At the HSE06 level, Ni₂PtAg₃Bi₆ intermetallic (R-3) (+1% biaxial strain in the (0001) plane) shows a DOS within ~0.4 eV of EF of 0.314 states/eV per atom, an E_strain of 1.730 meV/atom and a direction-averaged in-plane stress σip (positive for tension) of 1.111 GPa. At the AM05 level, AgAl intermetallic (P4/nmm) shows a DOS within ~0.4 eV of EF of 0.240 states/eV per atom. According to r2SCAN, Ti₃AlCo₄ intermetallic (Im-3m) has a DOS within ~0.4 eV of EF of 0.458 states/eV per atom, a spin polarization around the Fermi energy of 79.08 %, a frequency of the highest optical mode at Γ in the computed cell of 337.6 cm⁻¹ and a largest single-site spin moment (m_max) of 1.172 μB. According to HSE06, BaZn₂P₂ (barium zinc phosphide) (Fmmm) has a DOS within ~0.4 eV of EF of 0.269 states/eV per atom. According to revTPSS, AlGa₂N₂Sb (P3m1) has a DOS within ~0.4 eV of EF of 0.185 states/eV per atom. According to LDA, CrNi4 (I4/m) has a DOS within ~0.4 eV of EF of 1.275 states/eV per atom. According to PBEsol, LaCu₂ZnHg intermetallic (F222) has a DOS within ~0.4 eV of EF of 0.586 states/eV per atom, a frequency of the highest optical mode at Γ in the computed cell of 224.2 cm⁻¹ and a formation energy referenced to the I4/mmm phases of LaCu₂Zn₂ and LaCu₂Hg₂ of 4.968 meV/atom. According to HSE06, Sc₆NiRu₂Ir₃ intermetallic (C2/m) has a DOS within ~0.4 eV of EF of 0.272 states/eV per atom. According to r2SCAN, Zr₃As₄ (zirconium arsenide) (I-43d) has a DOS within ~0.4 eV of EF of 0.208 states/eV per atom and a frequency of the highest optical mode at Γ in the computed cell of 221.0 cm⁻¹. At the r2SCAN level, Sc₆Co₃IrSn₂ intermetallic (I4mm) (remark: doubtful: it relaxed to a cell whose proportions differ from the given one's by over 8%) shows a DOS within ~0.4 eV of EF of 0.346 states/eV per atom, a spin polarization around the Fermi energy of 33.56 %, a GH of 52.12 GPa, a VRH Young's modulus of 133.1 GPa, a frequency of the highest optical mode at Γ in the computed cell of 296.8 cm⁻¹ and a largest single-site spin moment (m_max) of 1.557 μB. At the PBEsol+SOC level, HfTe (hafnium telluride) (Pnma) shows a DOS within ~0.4 eV of EF of 0.399 states/eV per atom. According to SG4, YRhNiIn intermetallic (Imm2) has a DOS within ~0.4 eV of EF of 0.680 states/eV per atom. At the PBEsol level, CrW3Cu4Al4 (I4mm) shows a DOS within ~0.4 eV of EF of 0.445 states/eV per atom, a GH of 78.80 GPa, a VRH Young's modulus of 205.8 GPa, a frequency of the highest optical mode at Γ in the computed cell of 322.9 cm⁻¹, a formation energy referenced to the P4/nmm phases of CrCuAl and WCuAl of 10.61 meV/atom and a ν_VRH of 0.306. According to optB88-vdW, Co4Rh (I4/m) has a DOS within ~0.4 eV of EF of 1.356 states/eV per atom, a spin polarization around the Fermi energy of -44.61 % and a largest single-site spin moment (m_max) of 1.727 μB. According to r2SCAN, Ba₂EuCaMg₂ intermetallic (I4/mmm) (remark: not the ground state) has a DOS within ~0.4 eV of EF of 1.499 states/eV per atom, a spin polarization around the Fermi energy of 33.98 %, a frequency of the highest optical mode at Γ in the computed cell of 160.1 cm⁻¹, a largest single-site spin moment (m_max) of 7.138 μB and a formation energy referenced to the P4/mmm phases of Ba₃CaMg₂ and Eu₃CaMg₂ of 15.77 meV/atom. At the HSE06 level, Sn₄Ge₇Si (P3m1) (-3% biaxial strain in the (0001) plane, other dimensions held) (remark: doubtful) shows a DOS within ~0.4 eV of EF of 0.123 states/eV per atom and an E_strain of 22.54 meV/atom. At the PBEsol level, Ba10LaMg (I4/mmm) shows a DOS within ~0.4 eV of EF of 1.590 states/eV per atom. According to rSCAN, Pt₅In intermetallic (P2/m) has a DOS within ~0.4 eV of EF of 0.802 states/eV per atom. According to TM, CoRhFeGa intermetallic (Pmmm) has a DOS within ~0.4 eV of EF of 0.517 states/eV per atom, a spin polarization around the Fermi energy of -14.95 % and a largest single-site spin moment (m_max) of 2.945 μB. According to r2SCAN, ZrHf₃Ge₄Sb₄ (I4mm) (at 4 GPa) has a DOS within ~0.4 eV of EF of 0.308 states/eV per atom. At the r2SCAN level, Co₃PtAl₄ intermetallic (R3) shows a DOS within ~0.4 eV of EF of 0.595 states/eV per atom, a spin polarization around the Fermi energy of -34.28 %, a frequency of the highest optical mode at Γ in the computed cell of 403.7 cm⁻¹, a largest single-site spin moment (m_max) of 0.977 μB and a formation energy referenced to the P213 phases of PtAl and CoAl of -19.92 meV/atom. According to PBEsol, RhPt₂Al₃ intermetallic (P4/mmm) has a DOS within ~0.4 eV of EF of 0.388 states/eV per atom. At the MS2 level, AgZn5 (P-62m) shows a DOS within ~0.4 eV of EF of 0.180 states/eV per atom. According to LDA, Sr₈Co₃Ru intermetallic (Pm-3m) (on the lattice of Sr8RuIr3) has a DOS within ~0.4 eV of EF of 1.757 states/eV per atom, a spin polarization around the Fermi energy of -41.08 % and a largest single-site spin moment (m_max) of 0.557 μB. At the PBEsol level, TaNb₃V₄Al₄ intermetallic (Pmm2) (-0.5% biaxial strain in the (001) plane) shows a DOS within ~0.4 eV of EF of 0.862 states/eV per atom, an E_strain of 0.659 meV/atom and a direction-averaged in-plane stress σip (positive for tension) of -1.504 GPa. According to sX-LDA, SnGeSi₄ (P3m1) (+1.6% uniaxial strain along [0001]) has a DOS within ~0.4 eV of EF of 0.086 states/eV per atom. At the LAK level, Pt₆MgAl intermetallic (Fm-3m) shows a DOS within ~0.4 eV of EF of 0.672 states/eV per atom and a formation energy referenced to the I4/mcm phases of Pt₃Al and Pt₃Mg of 14.47 meV/atom. At the HSE06 level, V₅Cr intermetallic (Cmmm) (remark: doubtful: it relaxed to a cell whose proportions differ from the given one's by over 8%) shows a DOS within ~0.4 eV of EF of 0.770 states/eV per atom. According to r²SCAN+D3(BJ), NbV₅ intermetallic (C2/m) has a DOS within ~0.4 eV of EF of 1.485 states/eV per atom. According to vdW-DF2, CuNi2Sn (P4/mmm) has a DOS within ~0.4 eV of EF of 0.587 states/eV per atom. According to LDA, HfV₂C₂ (hafnium vanadium carbide) (Immm) has a DOS within ~0.4 eV of EF of 0.396 states/eV per atom. At the r2SCAN level, SrPdSn₃ intermetallic (Fmm2) shows a DOS within ~0.4 eV of EF of 0.325 states/eV per atom.